Simulation summary

PBEsol+D3 predicts that Hg3S2Se (P-4m2) (P-4m2 order with 22% unlike pairs) (remark: doubtful: it includes the strain energy of another functional's geometry) has a formation energy of -0.26 eV/atom.

MS-B86bl predicts that In2PbFeCl6 (R-3) (-2.4% uniaxial strain along [11-20], other dimensions held) has a magnetic moment of 0.40 μB/atom.

rVV10 predicts that CCl3F3Ge (C2/m) has a volume of 21.1 Å³/atom.

r2SCAN gives monoclinic As2MgSn (Cm, #8) a mean distance from the Mg site to its 4 nearest neighbours of 2.587 Å.